Calculated properties

crystal; space group; system; method; lowest zone-center optical phonon frequency (negative if imaginary) [1/cm]
Cs2Pb2F3I3; Pmm2, orthorhombic; -; PET-MAD-S 1.6 (machine-learned potential); -77.87
chalcopyrite MgSiN2; I-42d; -3.6% biaxial strain in the (001) plane; CHGNet 0.3.0 (machine-learned potential); 259.0
dhcp Al; -; -; CHGNet 0.3.0 (machine-learned potential); 53.05
AlBiO3; R-3, rhombohedral; (0001) plane strained biaxially by -1.2%; MACE-MPA-0+D3(BJ) (machine-learned potential); 100.1
ScAlO3; R3c, rhombohedral; -; PW91; 231.1
In2AlN3; P-3m1, trigonal; at 2 gigapascals; PBE; 111.1
AlYO3; P3m1, trigonal; -; LDA; 147.1
LaPd2Ge2; I4/mmm; at 6 GPa; r2SCAN; 60.68